According to r2SCAN, orthorhombic Ba$_{2}$BiInS$_{5}$ in Cmc2$_{1}$, #36 has an elongation of the equilibrium shape of 1.03.

At the r2SCAN level, LiCeCu2As2 in P-3m1 shows an elongation of the equilibrium shape of 1, a flatness of the equilibrium shape of 1.37, a share of the equilibrium shape on its main form of face of 48 %, a mean surface energy of the equilibrium shape of 0.71 J/m², a formation energy of a 5 nm particle of -0.723 eV per atom and a sphericity of the equilibrium shape of 0.86.

At the r2SCAN level, tetragonal Ti$_{3}$P in P4$_{2}$/n, #86 shows an elongation of the equilibrium shape of 1, a flatness of the equilibrium shape of 1, a share of the equilibrium shape on its main form of face of 20 %, a mean surface energy of the equilibrium shape of 2.13 J/m², a formation energy of a 5 nm particle of -0.674 eV per atom and a sphericity of the equilibrium shape of 0.97.

According to r2SCAN+rVV10, cubic Sr$_{6}$In$_{2}$O in Fm$\bar{3}$m, #225 (remark: with most of the surface rearranged) has an elongation of the equilibrium shape of 1, a flatness of the equilibrium shape of 1, a mean surface energy of the equilibrium shape of 0.623 J/m², a formation energy of a 5 nm particle of -0.777 eV per atom and a sphericity of the equilibrium shape of 0.98.

According to r2SCAN, Y3Co3Si7 in Amm2 has an elongation of the equilibrium shape of 1.09, a flatness of the equilibrium shape of 1.03, a mean surface energy of the equilibrium shape of 1.51 J/m², a formation energy of a 5 nm particle of -0.504 eV per atom and a sphericity of the equilibrium shape of 0.94.

According to r2SCAN, U3Co4Ge7 in I4/mmm has an elongation of the equilibrium shape of 1, a flatness of the equilibrium shape of 1.03, a mean surface energy of the equilibrium shape of 1.38 J/m² and a formation energy of a 5 nm particle of -0.182 eV per atom.

At the r2SCAN+U level, Mn2CrSbO6 in R3 shows an elongation of the equilibrium shape of 1.

At the r2SCAN+rVV10 level, trigonal InSiS$_{3}$ in P$\bar{3}$1m, #162 shows an elongation of the equilibrium shape of 1, a flatness of the equilibrium shape of 4.09, a share of the equilibrium shape on its main form of face of 63 %, a mean surface energy of the equilibrium shape of 0.29 J/m², a formation energy of a 5 nm particle of -0.666 eV per atom and a sphericity of the equilibrium shape of 0.69.